First-principles data

r2SCAN+rVV10 predicts that NbP2Se6 (space group P1) has a μ_0M_s of 0.050 T.
r2SCAN predicts that KLi6RhO6 (space group R-3m) has a μ_0M_s of 0.17 T and a spin polarization of the density of states at the Fermi level of -100 %.
r2SCAN predicts that rhombohedral ordered Sr3.5Ca0.5IrO6 (space group R32) has a μ_0M_s of 0.073 T.
r2SCAN gives tetragonal MnFePd14 (space group P4/mmm) a μ_0M_s of 0.61 T and a spin polarization of the density of states at the Fermi level of -58 %.
r2SCAN predicts that CaCuPuSe3 (space group Cmcm) has a μ_0M_s of 0.40 T.
r2SCAN+rVV10 predicts that rhombohedral Nb4MoSe9S (space group R3m) has a μ_0M_s of 0.12 T and a spin polarization of the density of states at the Fermi level of -68 %.
In the lab, Ni0.8Co0.2 (alloy, fcc, Fm-3m) shows a saturation magnetisation of 0.91 T. r2SCAN predicts that rhombohedral CoNi4 (space group R-3m) has a μ_0M_s of 1.06 T and a spin polarization of the density of states at the Fermi level of -76 %.
r2SCAN+rVV10 predicts that monoclinic K2UTe2Se (space group C2/m) has a μ_0M_s of 0.11 T and a spin polarization of the density of states at the Fermi level of 100 %.
r2SCAN gives monoclinic Ba8Mn3N8 (space group C2/m) a μ_0M_s of 0.010 T and a spin polarization of the density of states at the Fermi level of -78 %.
r2SCAN gives tetragonal Fe4Pt5Zn (space group P4/mmm) a μ_0M_s of 1.21 T and a spin polarization of the density of states at the Fermi level of -52 %.